Computed values

rhombohedral Li2TaNbO6 (space group R-3) by PBE => average electron effective mass 0.64 mₑ
rhombohedral ScInAlGaO6 (space group R3) by LDA => average electron effective mass 0.34 mₑ
rhombohedral Sn2BiNbO6 (space group R3), isolated sheet, 2-layer by MS2 => average electron effective mass 1.40 mₑ
rhombohedral NaBiSSe (space group R3m) by AM05 => average electron effective mass 0.20 mₑ
orthorhombic NaLi5CdCl8 (space group Immm) by PBE => average electron effective mass 0.50 mₑ
monoclinic TiSnGe4O12 (space group C2) by PBEsol => average electron effective mass 0.49 mₑ
HfZrGe2O8 (space group I-4m2) by PBEsol => average electron effective mass 0.49 mₑ
monoclinic molybdenum sulfoselenide (space group C2/m) by LDA (remark: doubtful) => average electron effective mass 0.58 mₑ
Sb2Se3 (space group Pnma) by PBE+D3(BJ) (remark: doubtful: the k-points may have missed a band edge, or a crossing of bands) => average electron effective mass 0.51 mₑ [lab value: electron mass = 2.2 m_e]
monoclinic Na6BiSbO8 (space group P2) by PBE => average electron effective mass 0.43 mₑ
orthorhombic Li2Ag2SO (space group Immm) by revPBE+D3(BJ) => average electron effective mass 0.35 mₑ
ZnCd2F2Br4 (space group I4/mmm) by PBEsol => average electron effective mass 0.26 mₑ
monoclinic Zr2SnPtS8 (space group C2/m), isolated sheet, 1-layer slab by GLLB-SC => average electron effective mass 0.43 mₑ
tetragonal SrPbHfTiO6 (space group I-4) by PBE (remark: doubtful) => average electron effective mass 0.89 mₑ
GeSb2SeTe3 (space group R3m), sheet, 1 layer by r²SCAN+rVV10 (remark: doubtful: the k-points may have missed a band edge, or a crossing of bands) => average electron effective mass 0.22 mₑ
rhombohedral K4TaNb3S12 (space group R3m) by MS2 => average electron effective mass 0.51 mₑ
trigonal ordered InSe0.5S0.5 (space group P-3m1) by PBE+D3(BJ) => average electron effective mass 0.10 mₑ
tetragonal SrPbZr2O6 (space group P4mm) by PBE => average electron effective mass 0.66 mₑ
orthorhombic ordered CdBr1.5Cl0.5 (space group Fmm2) by PBE+D3(BJ) => average electron effective mass 0.32 mₑ
monoclinic CaY2Te2Se2 (space group P2/m) by PBEsol (remark: doubtful) => average electron effective mass 0.33 mₑ
AlInB3N5 (space group Cm) by PBEsol => average electron effective mass 0.49 mₑ
β-zirconium chloronitride by rev-vdW-DF2 => average electron effective mass 0.86 mₑ
monoclinic NbNO (space group C2/m) by PBEsol (remark: doubtful) => average electron effective mass 1.46 mₑ
monoclinic SnGeSi2O8 (space group Pm) by RPBE => average electron effective mass 0.33 mₑ
tetragonal BaH2GeO4 (space group I-42d) by LAK => average electron effective mass 0.41 mₑ
orthorhombic lead monoselenide (space group Cmcm) by rev-vdW-DF2 => average electron effective mass 0.12 mₑ [lab value: PbSe (Fm-3m): electron mass = 0.07 m_e (300 K)]
SnGeSeTe (space group Pm) by LDA (remark: doubtful: the gap is so narrow that the bands may be inverted) => average electron effective mass 0.22 mₑ
rhombohedral GaLuO3 (space group R3c) by PBEsol => average electron effective mass 0.37 mₑ
orthorhombic TaSbNbAsO10 (space group Amm2) by r2SCAN => average electron effective mass 1.12 mₑ
triclinic Mg2Zn2Si4P5N3 (space group P1) by r2SCAN => average electron effective mass 0.30 mₑ
Mo4S5Te3 (space group Pm) by PBE+D3(BJ) (remark: doubtful: the gap is so narrow that the bands may be inverted) => average electron effective mass 0.66 mₑ
monoclinic Be3ZnSTeSe2 (space group Cm) by PBE => average electron effective mass 0.30 mₑ